orthorhombic BaRuSb<sub>2</sub> (space group Cmcm, #63) by r2SCAN+rVV10 -> resistivity times mean free path along worst axis 27.5 ×10⁻¹⁶ Ω m²
orthorhombic CaIr<sub>2</sub>Ge<sub>4</sub> (space group Pnma, #62) by DFT-r2SCAN -> resistivity times mean free path along worst axis 67.4 ×10⁻¹⁶ Ω m²
rhombohedral Ca<sub>4</sub>In<sub>2</sub>Al (space group R-3m, #166) by DFT-r2SCAN -> resistivity times mean free path along worst axis 47.4 ×10⁻¹⁶ Ω m²
LaYPd2In4 (space group Amm2) by DFT-r2SCAN -> resistivity times mean free path along worst axis 24.8 ×10⁻¹⁶ Ω m²